Calculated properties

[HSEsol] SbVSe4, two-dimensional crystal, +1.6% uniaxial strain in its plane, at right angles to a shortest lattice vector: max. atomic spin moment m_s = 1.673 Bohr magnetons
[PBEsol] Ru5Ni3 (space group Im-3m, #229): average volume per atom = 12.5 Å³/atom
[PBE] Cu2InAlO4 (space group P-3m1), -0.5% uniaxial strain along [0001]: average Poisson strain = 0.186 %
[SevenNet-0 (machine-learned potential)] Ti4WCN4 (space group Imm2, #44): compression modulus = 278 GPa